Simulation summary

hafnium tin platinum telluride HfSnPtTe6 in #156 / r2SCAN+D3(BJ) / mean density of states in a window of roughly ±0.2 eV centred on E_F 0.274 states/eV per atom
hcp Cu, biaxially strained by +4.5% in the (0001) plane, cell otherwise fixed / SCAN / mean density of states in a window of roughly ±0.2 eV centred on E_F 0.321 states/eV per atom / mean Fermi velocity ⟨v_F⟩ 9.897 10⁵ m/s
RuCo2NiAl2 in P3m1 / DFT (r2SCAN) / mean density of states in a window of roughly ±0.2 eV centred on E_F 0.590 states/eV per atom / spin polarization around the Fermi energy -43.77 % / largest local magnetic moment (spin contribution) 1.250 μ_B
intermetallic Ti3V3Ir2 in #155 / DFT (LDA) / mean density of states in a window of roughly ±0.2 eV centred on E_F 0.871 states/eV per atom
niobium sulfide NbS2, nanosheet / DFT (PBEsol) / mean density of states in a window of roughly ±0.2 eV centred on E_F 0.611 states/eV per atom
intermetallic NiRu7 in #187, biaxially strained by -1.5% in the (10-10) plane, cell otherwise fixed / DFT (r2SCAN) / mean density of states in a window of roughly ±0.2 eV centred on E_F 1.049 states/eV per atom / elastic strain energy 15.67 meV atom⁻¹ / average of the two in-plane principal stresses (tension taken as positive) -12.69 GPa
U2BiN2 in I4/mmm, +0.8% biaxial strain in the (001) plane / DFT (LDA) / mean density of states in a window of roughly ±0.2 eV centred on E_F 1.858 states/eV per atom / spin polarization around the Fermi energy 96.84 % / largest local magnetic moment (spin contribution) 1.183 μ_B
Zr4Co4AlGa in C2/m / r2SCAN-L / mean density of states in a window of roughly ±0.2 eV centred on E_F 0.967 states/eV per atom
L12 PdCu3 in #221, -3% uniaxial deformation along [111], cell otherwise fixed / DFT (r2SCAN) / mean density of states in a window of roughly ±0.2 eV centred on E_F 0.328 states/eV per atom / mean Fermi velocity ⟨v_F⟩ 7.617 10⁵ m/s / elastic strain energy 10.56 meV atom⁻¹ / uniaxial stress (tension positive) -9.340 GPa
B2 IrAl in #221 / AM05+SOC / mean density of states in a window of roughly ±0.2 eV centred on E_F 0.278 states/eV per atom / mean Fermi velocity ⟨v_F⟩ 4.193 10⁵ m/s
HfTaAl in P63/mmc / hybrid DFT (HSE06) / mean density of states in a window of roughly ±0.2 eV centred on E_F 0.228 states/eV per atom
intermetallic Ca8Pd in #225 / vdW-DF-cx (remark: doubtful) / mean density of states in a window of roughly ±0.2 eV centred on E_F 0.960 states/eV per atom
RuIr3 in Pm-3m / DFT (r2SCAN) / mean density of states in a window of roughly ±0.2 eV centred on E_F 0.916 states/eV per atom / Hill shear modulus 246.2 GPa / polycrystalline Young's modulus (Hill) 604.6 GPa / C11 631.0 GPa / C12 239.3 GPa / C44 287.0 GPa
silver telluride Ag2Te3 in #166 / r2SCAN+D3(BJ) / mean density of states in a window of roughly ±0.2 eV centred on E_F 0.520 states/eV per atom
CoCu2Al2 in I4/mmm / DFT (PBEsol) / mean density of states in a window of roughly ±0.2 eV centred on E_F 0.925 states/eV per atom / spin polarization around the Fermi energy -59.59 % / largest local magnetic moment (spin contribution) 1.575 μ_B
WNi7 in Fm-3m / DFT (r2SCAN) / mean density of states in a window of roughly ±0.2 eV centred on E_F 0.852 states/eV per atom / spin polarization around the Fermi energy -43.86 % / largest local magnetic moment (spin contribution) 0.882 μ_B
intermetallic Hf2NbAl in #63, -2% axial strain in the [001] direction / hybrid DFT (HSE06) / mean density of states in a window of roughly ±0.2 eV centred on E_F 0.601 states/eV per atom / elastic strain energy 4.635 meV atom⁻¹ / uniaxial stress (tension positive) -3.634 GPa
intermetallic VIrCoGa in #216 / DFT (r2SCAN) (remark: doubtful: the average over energy may be far from the value at the Fermi level itself, and can even change the other way) / mean density of states in a window of roughly ±0.2 eV centred on E_F 0.348 states/eV per atom
Cu3MnSe2S2 in Cmm2 / DFT (r2SCAN) / mean density of states in a window of roughly ±0.2 eV centred on E_F 0.330 states/eV per atom / spin polarization around the Fermi energy 96.22 % / largest local magnetic moment (spin contribution) 2.737 μ_B
intermetallic MgFePd6 in #123 / DFT (r2SCAN) / mean density of states in a window of roughly ±0.2 eV centred on E_F 0.743 states/eV per atom / spin polarization around the Fermi energy -26.61 % / largest local magnetic moment (spin contribution) 3.452 μ_B
intermetallic UNi2 in #63 / DFT (r2SCAN) / mean density of states in a window of roughly ±0.2 eV centred on E_F 1.313 states/eV per atom
intermetallic RuNi2Al3 in #164 / DFT (LDA) / mean density of states in a window of roughly ±0.2 eV centred on E_F 0.505 states/eV per atom
intermetallic SrAu2Al2 in #129 / MS1 / mean density of states in a window of roughly ±0.2 eV centred on E_F 0.424 states/eV per atom
molybdenum phosphide MoP2 in #191 / hybrid DFT (HSE06) / mean density of states in a window of roughly ±0.2 eV centred on E_F 0.400 states/eV per atom